First-principles data

Crystal; Space group; Case; Theory; Remark; Result; experimental value
MgZrZn2; Amm2; -; DFT-HSE06; -; "mean density of states in a window of roughly ±0.2 eV centred on E_F 0.385 states/eV per atom; mean Fermi velocity ⟨v_F⟩ 4.835 10⁵ m/s"; -
TiPdIrAu; I-4m2, no. 119; cell parameters taken from TiPdNiAu; DFT-r2SCAN; -; "mean density of states in a window of roughly ±0.2 eV centred on E_F 0.448 states/eV per atom; mean Fermi velocity ⟨v_F⟩ 4.665 10⁵ m/s; ħω_p (directional average) 4.693 eV; unscreened plasma energy in the basal plane 4.302 eV; Drude ħω_p (c-axis component) 5.390 eV; orientation-averaged ρλ product 12.81 10⁻¹⁶ Ω m²"; -
YZrInAl; P4mm, no. 99; -; DFT (LDA); -; "mean density of states in a window of roughly ±0.2 eV centred on E_F 0.742 states/eV per atom; mean Fermi velocity ⟨v_F⟩ 3.308 10⁵ m/s"; -
MoCu4Al3; P4/mmm; -; PBEsol+SOC; -; mean density of states in a window of roughly ±0.2 eV centred on E_F 0.550 states/eV per atom; -
Sn2Si3C3; Pm; on the lattice of Ge2Si3C3; MS-B86bl; -; mean density of states in a window of roughly ±0.2 eV centred on E_F 0.200 states/eV per atom; -
W2Ta3; C2/m, no. 12; cell parameters taken from Nb2Ta3; DFT-PBEsol; -; mean density of states in a window of roughly ±0.2 eV centred on E_F 0.897 states/eV per atom; -
TaWS3Te; P3m1; -; DFT (LDA); -; mean density of states in a window of roughly ±0.2 eV centred on E_F 0.431 states/eV per atom; -
Mn3Si; Fm-3m, no. 225; -3.6% [001] uniaxial strain, lateral dimensions fixed; WC; -; "mean density of states in a window of roughly ±0.2 eV centred on E_F 1.116 states/eV per atom; mean Fermi velocity ⟨v_F⟩ 1.760 10⁵ m/s; spin polarization near the Fermi level 54.89 %; largest local spin magnetic moment μ_spin 1.882 μB"; unstrained Mn3Si (DO3, Fm-3m): ordered moment = 1.72 μB (for Mn, B site)
VAu2; Immm, no. 71; -; DFT (LDA); not the ground state; "mean density of states in a window of roughly ±0.2 eV centred on E_F 1.164 states/eV per atom; mean Fermi velocity ⟨v_F⟩ 2.013 10⁵ m/s; spin polarization near the Fermi level 62.33 %; largest local spin magnetic moment μ_spin 1.232 μB"; -
IrCuAl2; Cmme, no. 67; -; MN12-SX; -; mean density of states in a window of roughly ±0.2 eV centred on E_F 0.051 states/eV per atom; -
LiMgLaPd2; I-4m2, no. 119; under uniaxial strain of +0.8% in the [100] direction; DFT-r2SCAN; -; "mean density of states in a window of roughly ±0.2 eV centred on E_F 0.462 states/eV per atom; E_strain 0.243 meV/atom; σ_uniaxial (tensile > 0) 0.507 GPa"; -
W4Cu3; P6/mmm; on the lattice of Nb4Cu3; TASK; -; mean density of states in a window of roughly ±0.2 eV centred on E_F 0.794 states/eV per atom; -